Computed values

At the HSE06 hybrid DFT level, NaY₂CuS₄ (No. 160) shows a calculated smallest valence-to-conduction band separation at the same k-point of 3.05 eV.

According to HSE06 hybrid DFT, GeWO4 (I41/a) has a calculated smallest valence-to-conduction band separation at the same k-point of 1.61 eV.

At the HSE06 hybrid DFT level, Rb2BiTaO6 (Fm-3m) shows a calculated smallest valence-to-conduction band separation at the same k-point of 1.79 eV.

According to r²SCAN0, RbNaZrF₆ (No. 216) has a calculated smallest valence-to-conduction band separation at the same k-point of 10.69 eV, a mass per unit volume of 3.31 g/cm^3 and an E_compound − E_competing phases of 28 meV/atom.